Calculated properties

[CCSD(T) at the basis limit] F2(H3SiO)Si-CF3 (CF2 elimination): ΔE‡ = 1.298 eV, energy of reaction (ΔrE) = 0.442 eV
[PET-MAD (a learned potential)] silicon diffusion via Si¹⁺-O-Si⁴⁺ at the -0.1% strained SiO2/Si(110) interface (model A, across 8, Si-O-Si bond angle 135°): E_f (relative to the atom in c-Si) = 2.57 eV, E_mig = 1.83 eV
[r2SCAN (VASP)] O2 on Al(111) with 1/2 ML O*: activation barrier for dissociation of O2 = 0.00 eV, reaction energy for dissociative O2 adsorption = -10.6 eV, work function of the surface without the incoming O2 = 4.18 eV
[PET-MAD (a learned potential)] O on Mg/Ir/Mg(0001) (ε = -2.5%): adsorption energy of oxygen at a coverage of 1/4 ML = -5.43 eV, differential Ead of O (θ from 1/4 to 1/2 ML) = -4.98 eV, adsorption energy E_ads of the O added between 1/2 and 1 ML = -4.08 eV, frequency of the oxygen vibration normal to the surface at 1/4 ML coverage = 382 cm⁻¹
[r2SCAN (CP2K, relaxed, test path: True)] germanium transfer across the O–Si(IV)–O unit at the Si(001)/SiO2 boundary (model A, site 18, 144° and 154° Si–O–Si linkages): E_f (relative to the atom in c-Si) = 2.79 eV, E_mig = 1.38 eV
[a tunnelling model on r2SCAN (VASP, relaxed)] In for Si in plane 2 (site 4, with 2 Ti and 4 Si as neighbours) at a contact of amorphous Ti0.50Si0.50 on Si, sample 9: common logarithm of the specific contact resistance ρc in Ω·cm² = -8.89
[r2SCAN (VASP, free layers: 2, k points: 12, layers: 4)] +5%-strained silver (111) surface with adsorbed O atoms: adsorption energy of oxygen at a coverage of 1/4 ML = -0.758 eV, ΔWF at 1/4 ML coverage = 1 eV
[kinetic Monte Carlo on the mean of r2SCAN and BEEF-vdW] oxygen on Pd(111), after 30 L of O2 at 200 K: atomic oxygen coverage Θ = 0.21 ML
[PET-MAD (a learned potential)] Σ13(510) grain boundary in W, second form, with B in hole 1 and B in hole 2 and B in hole 3: grain boundary segregation energy per defect = -2.98 eV, grain boundary energy = -0.155 J/m^2, excess free volume = 0.481 Å
[PET-MAD (a learned potential)] Be migration via O-Si⁴⁺-O in amorphous SiO2 (model E, around site 141, Si-O-Si angles 164° and 120°): E_f (relative to the atom in c-Si) = 1.69 eV, E_mig = 0.255 eV
[a tunnelling model on r2SCAN (VASP, relaxed)] As_Si at the a-Ti0.50Si0.50/Si contact (plane 3, site 1, 4 Si neighbours, sample 14): common logarithm of the specific contact resistance ρc in Ω·cm² = -9.35
[PET-MAD (a learned potential)] a Σ3 twist (110) grain boundary in W with P in hole 1 and S for its roomy atom: grain boundary segregation energy per defect = -1.14 eV, excess free volume = 1.18 Å
[PET-MAD (a learned potential)] atomic oxygen on the Be monolayer supported on Ir(111) at a strain of -1.4%: adsorption energy of oxygen at a coverage of 1/4 ML = -6.39 eV, differential Ead of O (θ from 1/4 to 1/2 ML) = -5.59 eV, adsorption energy E_ads of the O added between 1/2 and 1 ML = -6.12 eV, frequency of the oxygen vibration normal to the surface at 1/4 ML coverage = 573 cm⁻¹
[PET-MAD (a learned potential)] arsenic diffusion via Si⁰–Si²⁺–O at the -3.5% strained Si(001)/SiO2 interface (model A, entry 4, d(Si–Si) = 2.37 Å, ∠Si–O–Si = 126°): E_f (relative to the atom in c-Si) = 3.20 eV, site energy difference (final site minus initial site) = 1.16 eV
[a tunnelling model on HSE06 with spin–orbit coupling] Sb-for-Si substitution in layer 2 of a-Ti0.50Si0.50/Si interface sample 17 (site 3, NN: 1 Ti + 4 Si): common logarithm of the specific contact resistance ρc in Ω·cm² = -9.15
[PET-MAD (a learned potential)] B hopping along Si³⁺-N(for O)-Ge(for Si⁴⁺) at a Si(001)/SiO2 interface, model B (across 25: Si-O-Si 153°) at +6.0% strain: site energy difference (final site minus initial site) = -0.553 eV, E_mig = 0.371 eV